Q: What does binary-encounter-Bethe (BEB) theory on Hartree-Fock orbitals with an ωB97M-V threshold give for gaseous SiCpCl2 (name: dichloro(cyclopentadienyl)silicon) (remark: not checked against measurements)?
A: The total electron-impact ionization cross section at 70 eV is 19.5 Å², the total electron-impact ionization cross section at 100 eV is 18.8 Å², the total electron-impact ionization cross section at 200 eV is 14.6 Å², the total electron-impact ionization cross section at 500 eV is 8.46 Å² and the total electron-impact ionization cross section at 1000 eV is 5.09 Å².